Task: estimate the SevenNet-l3i5+D3(BJ) (machine-learned potential) result for In_Si in orthorhombic TiPdSi in Pnma, orthorhombic (substituted fraction x = 1/8).
Answer: substitutional energy 2.10 eV

Q: What does SG4 give for tetragonal CaNbIr₂Al(100) surface in I4̄m2, tetragonal (t_film = 6.2 Å) (remark: doubtful: it includes the strain energy of another functional's geometry)?
A: The surface energy σ is 1.77 J/m2.

Task: estimate the PBEsol result for tetragonal ScAg₂O₄ in I4₁/a, tetragonal.
Answer: DOS near E_F (about ±0.4 eV) 0.502 states/eV per atom

Q: What does r2SCAN give for tetragonal Nb₂MoZn in P4/mmm, tetragonal?
A: The unit cell dimension a is 3.281 angstrom and the c is 6.093 angstrom.